According to ωB97M-V//ωB97X-D3(BJ), the gas-phase dissociative ionization e⁻ + NiO(OH) → NiO⁺ + OH + 2 e⁻ (remark: not checked against measurements) has a thermodynamic threshold energy at 0 K of 12.57 eV.
According to RPBE//r2SCAN+rVV10, the reaction GeH3* → GeH2* + H* (decomposition of an adsorbed fragment; the group's H moves to a surface Si atom that is three or more bonds from its site, and its Ge atom bonds to a surface Si atom that is two bonds from its site) at the two atoms of one dimer (Si-GeH3 and Si-H) on otherwise pristine Si(001)-2×1 surface except for one C atom located just underneath the site (2.36 nm² cell) (remark: not checked against measurements; other bonds change too) has a Δ$_{r}$E of -1.38 eV.
At the LC-ωPBE-D3(BJ)/SMD//B3LYP-D4 level, Si–O bond cleavage in the silicon oxynitride cluster model Si(NH$_{2}$)$_{3}$-OSiH$_{3}$ by OH⁻ in aqueous solution (3 further explicit waters, etchant at 1 mol/L, associative path) (remark: this method missed its lab check) shows a Gibbs free energy of the reactant complex relative to the separated reactants at 25 °C of 34.9 kJ/mol, an activation free energy ΔG‡ from the isolated reactants to TS1 at 25 °C (H transfer with formation of the Si-O bond) of 72.1 kJ/mol, a Gibbs free energy of the intermediate (adduct) relative to the separated reactants at 25 °C of 26.1 kJ/mol, a relative free energy of TS2 at 25 °C (Si-O cleavage, separated reactants taken as zero) of 52.6 kJ/mol and a Gibbs free energy of the product complex relative to the separated reactants at 25 °C of -6.1 kJ/mol.
At the RPBE level, a vacant Ni site at the Al-terminated (210) facet of NiAl (structure type CsCl) (ideal cut, lowest-energy termination) (remark: the same calculation in r2SCAN missed its lab check on pure metals' adatoms) shows an E$_{m∥}$, migration barrier in the [001] direction of 1.04 eV and a diffusion activation energy Q = E$_{f}$ + E$_{m}$ along [001], stoichiometric crystal at 300 °C of 1.56 eV.
At the DFT (LDA) level, rock salt GaN with Sc on 41.7% of the cation sites (stress-free, one quasi-random Ga28Sc20N48 cell) shows a lattice parameter a of 4.299 Å.
At the DFT-r2SCAN level, an O atom (bonded to 2 In, 1 Ga and 1 Zn at 1.84 to 2.21 Å) in amorphous In-Ga-Zn-O (In:Ga:Zn = 5:1:3) (defect-free, quenched sample 1) (remark: such values missed their lab check; a learned potential made the glass) shows a ¹⁷O quadrupole coupling constant (C_Q) of -2.44 MHz and an electric-field-gradient (EFG) asymmetry η of 0.53.
According to LAK on r2SCAN geometries, an In atom (bonded to 5 O; 2.65 Å from the defect) at interstitial H (charge -1; as a hydroxyl; nearest metals In at 2.6 Å, In at 2.7 Å, In at 2.7 Å, Zn at 2.9 Å and Zn at 3.1 Å) in amorphous oxide of In and Zn in the atomic ratio 1:1 (remark: such values missed their lab check, which had only other elements; a learned potential made the glass; metals trap two of the electrons, and in HSE06 such forms are almost never as stable as charge +1; includes a lasting rearrangement of the glass; the sign means little, as η is near 1) has a ¹¹⁵In NMR quadrupolar coupling parameter C_Q of -210 MHz.
According to optB88-vdW//rev-vdW-DF2, surface decomposition of SiClI$_{2}$* to SiI$_{2}$* + Cl* on the Si termination of TaSi$_{2}$(10$\bar{1}$2) (remark: not checked against measurements) has a reaction energy for separately adsorbed reactants and products of -0.13 eV.
According to transition-state theory on HSE06-D3(BJ)//r2SCAN+rVV10, (cyclopentadienyl)tris(dimethylamido)hafnium adsorbed on a full inhibitor layer of trichloro(propyl)silane (bound by Si(nPr)Cl3 + H* → SiC3H7Cl2* + HCl; 2.5 per nm²), less one molecule per cell, on a-HfO$_{2}$ (6.7 OH/nm²) (1.19 nm² cell, gas at 10 Pa) (remark: not checked against measurements; one patch of a glass that a learned potential made; with estimated vibrations) has a log10 θ$_{eq}$ of the intact molecule at 250 °C, neglecting reactions of -4.1.
According to RPBE//rev-vdW-DF2, Nb(N(CH$_{3}$)$_{2}$)3/NbSi$_{2}$(10$\bar{1}$2) (Si-terminated) (remark: the same calculation in rev-vdW-DF2 missed its lab check) has a ΔE$_{form}$ (ref. Nb(s), CH$_{4}$(g), NH$_{3}$(g), H$_{2}$(g)) of 5.47 eV.
At the RPBE//rev-vdW-DF2 level, L12 TiZn3 in Pm-3m (remark: not checked against measurements) shows a ΔH$_{f}$ of -0.18 eV per atom.
According to ωB97X-D3(BJ), the gas-phase silylation MoO2(acac)2 + Si2H6 → MoO2(SiH3)(acac) + SiH3OC(CH3)(CHC(CH3)(O)) (acac: acetylacetonate) has a d(Mo-O) for the reacting bond of reactant 1 of 2.00 Å, a Mayer bond order of the reacting Mo-O bond in the first reactant of 0.95, a Hirshfeld atomic charge on molybdenum in reactant 1 of 0.93 e, a d(Si–Si) of the reacting bond in the second reactant of 2.33 Å, a Mayer bond index of the reacting Si–Si bond of the second reactant of 0.95 and a Hirshfeld partial charge on Si at the reaction site of the second reactant of 0.2 e.
According to binary-encounter-Bethe (BEB) theory on Hartree-Fock orbitals with an ωB97M-V threshold, gaseous TeCl(SH) (name: chloro(sulfanyl)tellurium) (remark: not checked against measurements) has a σ$_{ion}$ (total, electron impact, 10 eV) of 0.323 Å², a σ$_{ion}$ (total, electron impact, 12 eV) of 1.05 Å², a σ$_{ion}$ (total, electron impact, 15 eV) of 2.83 Å², a σ$_{ion}$ (total, electron impact, 20 eV) of 5.86 Å², a σ$_{ion}$ (total, electron impact, 30 eV) of 9.45 Å² and a σ$_{ion}$ (total, electron impact, 50 eV) of 11.8 Å².
At the rev-vdW-DF2 level, the 2D heterojunction of monolayer InSe and polar α-In$_{2}$Se$_{3}$-structured monolayer Al$_{2}$Te$_{3}$ (1×1 on 1×1 cells, the polar layer strained to fit, as the polar layer's dipole switches from away from InSe to toward it) (remark: not checked against measurements; rough, as the gap is nearly or fully closed) shows a change in areal energy density of 0.44 meV/Å^2, an ESP step change (top-side vacuum minus bottom-side vacuum) of 2.311 V, a change in conduction band alignment (CBM of InSe referenced to the polar layer's CBM) of -1.090 eV and a change in the mean on-site electrostatic potential of InSe referenced to that of the polar layer of 1.056 V.
At the rev-vdW-DF2 level, the surface reaction SiBr$_{3}$I(ads) → SiBr$_{2}$I(ads) + Br(ads) on C49-TiSi$_{2}$(021) with Si termination (lattice parameters a < c < b) shows a Si-Br bond length in the transition state (breaking bond) of 2.57 Å, a rigid-slab imaginary frequency at the first-order saddle point, given as a positive number of 40 cm⁻¹, a Bader charge on the adsorbate in the transition state (net) of -0.40 e and a ZPE(TS) − ZPE(reactant state) of -0.01 eV.
At the PBEsol ΔSCF on r2SCAN+rVV10 geometries level, a surface Si atom (bonded to 3 Si, and to N of the adsorbate; 0.2 Å below the adsorbate-free surface's top heavy atom) beside the adsorbed product of the step HfCp(NMe2)3 → Hf(C5H5)(NMe2)2* + NMe2* on clean Si(100)-p(2×2) with buckled dimers (coverage 0.85 per nm²) (remark: its lab check passed, but had no case like this; the product may have lower forms) shows a Si 2p3/2 core ionization energy (relative to the vacuum level of the surface with no adsorbate, calibrated using one experimental peak) of 104.56 eV and a Si 2p3/2 binding energy shift relative to the substrate peak of 0.22 eV.
According to LAK on r2SCAN geometries, an O atom (bonded to 1 In and 3 Zn; 2.90 Å from the defect) at an O vacancy (charge +2; the missing O was bonded to 2 In and 2 Zn; nearest metals Zn at 2.3 Å, In at 2.4 Å, Zn at 2.5 Å, In at 2.6 Å and Zn at 3.0 Å) in amorphous In-Ga-Zn-O (In:Ga:Zn = 5:1:6) (remark: such values missed their lab check; a learned potential made the glass) has a ¹⁷O quadrupole coupling constant (C_Q) of 1.66 MHz.
According to harmonic transition-state theory on optB88-vdW//rev-vdW-DF2, the reaction Mo((CH3)3CN)2(N(CH3)2)* → Mo((CH3)3CN)(N(CH3)2)* + (CH3)3CN* on Si-terminated hexagonal MoSi2(10-11) (remark: the same calculation in rev-vdW-DF2 missed its lab check on barriers) has a log10 k$_{f}$(200 °C) in s⁻¹ of 5.0, a log10 k$_{f}$(300 °C) in s⁻¹ of 6.3, a log10 k$_{f}$(400 °C) in s⁻¹ of 7.3 and a log10(k$_{rev}$/s⁻¹) at 300 °C, per site at unit coverages of 2.8.
According to r2SCAN+rVV10, t-phase Hf$_{0.5}$Zr$_{0.5}$O$_{2}$ (space group P42/nmc) with 3.12 cation% Y and 3.12 cation% Ta (stress-free, one quasi-random Hf15Zr15YTaO64 cell) has an effective number of nearest neighbors of Y of 7.7, a mean bond length of yttrium atoms of 2.295 Å, an effective number of nearest neighbors of Hf of 6.6, a mean bond length of hafnium atoms of 2.140 Å, an effective number of nearest neighbors of Zr of 6.7 and a mean bond length of zirconium atoms of 2.152 Å.
According to r2SCAN on r2SCAN+rVV10 geometries, the reaction Si-C + NH3 → Si-NH2 + H-C of one molecule with one Si-C bond in CH$_{2}$-bridged OSG (SiCOH) with CH$_{2}$ at 25% of the bridging sites (modeled as Si$_{32}$C$_{16}$O$_{48}$H$_{32}$) (at one 1.85 Å bond picked as typical, with the attacked Si bonded to 2 O and 2 C, and the leaving C to 2 H and 2 Si at angles of 110°, 110° and 111° to the bond) (remark: not checked against measurements; the glass is a bond-switching model) has an encounter complex energy relative to the infinitely separated molecule and glass of -0.31 eV.
At the r2SCAN+rVV10//rev-vdW-DF2 level, adsorbed AlBr$_{2}$Cl on Al-terminated Al$_{3}$Ta(110) (remark: the same calculation in rev-vdW-DF2 missed its lab check) shows a ΔE$_{ads}$ (negative for stable adsorption) of -2.52 eV and a ΔE$_{form}$ (ref. Al(s), HBr(g), HCl(g), H$_{2}$(g)) of -5.64 eV.
According to DFT-HSE06, Cu$_{4}$KS$_{3}$ in P4/mmm, #123 (r2SCAN structure) has a Fermi velocity averaged over the Fermi surface of 3.94 ×10⁵ m/s.
According to ωB97X-D3(BJ), gaseous ZnMe(O2CH)⁻ (doublet, anion of: (formato)(methyl)zinc) has a central atom–ligand distance d(Zn–C) of 2.034 Å, a shortest Zn–O bond length (central atom to ligand) of 2.265 Å, a longest Zn–O distance from the central atom to a ligand of 2.293 Å, a minimum bond angle θ(C–Zn–O) of 109 degrees, a maximum C-Zn-O angle of 110 degrees and a bond angle ∠(O–Zn–O) of 58 degrees.
At the harmonic transition-state theory on RPBE//rev-vdW-DF2 level, the reaction Ir(CO)3* → Ir(CO)2* + CO* on Al/Ir-terminated IrAl(110) shows a log10 k$_{f}$(200 °C) in s⁻¹ of 11.6, a log10 k$_{f}$(300 °C) in s⁻¹ of 11.8, a log10 k$_{f}$(400 °C) in s⁻¹ of 12.0 and a log10(k$_{rev}$/s⁻¹) at 300 °C, per site at unit coverages of 5.1.
At the LAK + Boltzmann transport with a constant mean free path level, In$_{9}$Ni$_{4}$Y$_{11}$ in Cmmm, #65 (r2SCAN structure, axes c < a < b) (remark: not checked against measurements) shows a transverse Lorentz-force magnetoresistance Δρ/ρ (mean over three axes, B × MFP = 100 T nm) of 4.7 %, a transverse Lorentz-force magnetoresistance Δρ/ρ (mean over three axes, B × MFP = 1000 T nm) of 100 %, an orbital magnetoresistance with field parallel to current (average of three axes, B times mean free path = 100 T nm) of 2.1 % and an orbital magnetoresistance with field parallel to current (average of three axes, B times mean free path = 1000 T nm) of 23 %.
According to ωB97M-V/SMD//B3LYP-D4, the first transition state in the aqueous cleavage of the Ga-As bond of GaCl2(H2O)-AsH2 (a cluster model of GaAs) by water (3 further explicit waters, in pure water, hydrolysis; at this point: H transfer) has a Wiberg index of the scissile Ga–As bond to the leaving group of 0.82, an IAO partial charge of the central Ga of 0.82 e and a leaving As atom charge (IAO) of 0.18 e.
At the HSE06 on r2SCAN+rVV10 geometries level, t-phase HfO$_{2}$ (space group P42/nmc) with 6.25 cation% La and 6.25 cation% Ta (clamped to the polar phase's (001) plane at -2% biaxial strain, in its own lowest orientation, one quasi-random Hf28La2Ta2O64 cell) (remark: not checked against measurements; the tetragonal cell is distorted, and is tetragonal only on average) shows a theoretical VBM–CBM gap (counting any defect levels) of 5.57 eV.
According to r2SCAN+rVV10, the reaction AsH2C(CH3)3(g) → AsHC(CH3)3* + H* (dissociative adsorption; AsHC(CH3)3 goes to the In atom and H to the P atom) at the two atoms of one dimer (bare In and bare P) on (2×4) mixed-dimer phase of the bare InP(001) surface (2.77 nm² cell) has a formed As-In bond length in the final state (FS) of 2.62 Å and a formed H-P bond length in the final state (FS) of 1.42 Å.
According to r2SCAN+rVV10, one Kr atom in SiO$_{2}$ (amorphous, Si:OH = 6:1, model formula Si$_{36}$O$_{75}$H$_{6}$) (at one cell's bottleneck, in a ring of 10 Si and 10 O atoms, centred 0.55 Å from the nearest atom of the undisturbed glass, closest contact Kr to H 2.52 Å) (remark: the glass is a bond-switching model) has a site-to-site jump distance across the barrier of 6.6 Å, a net displacement of the most displaced host atom in the barrier-crossing event of 1.0 Å, a single-hop migration barrier from the shallower site (coarser settings) of 1.98 eV and a single-jump E$_{a}$ from the more stable side (coarser settings) of 2.22 eV.
At the ωB97M-V//ωB97X-D3(BJ) level, the gas-phase dissociative electron attachment e⁻ + MoH2Cl3 → MoH2Cl2 + Cl⁻ (remark: not checked against measurements) shows a thermodynamic threshold energy at 0 K of -0.37 eV.
According to HSE06 on r2SCAN geometries, Ru migration by the vacancy mechanism in MoC in P-6m2 (on C's site, paired with a vacancy of C) (remark: not checked against measurements; an upper bound; a hybrid on so coarse a k-mesh is unreliable in a metal; activation energies built on it missed their lab check) has an in-plane migration barrier, (001) plane of 3.11 eV.
At the DFT-r2SCAN level, a Zn atom (bonded to 4 O at 1.89 to 2.07 Å) in amorphous In-Ga-Zn oxide (In:Ga:Zn = 1:3:2) (defect-free, quenched sample 2) (remark: such values missed their lab check; a learned potential made the glass) shows an electric quadrupole interaction constant C_Q(⁶⁷Zn) of 21.8 MHz and an electric-field-gradient (EFG) asymmetry η of 0.64.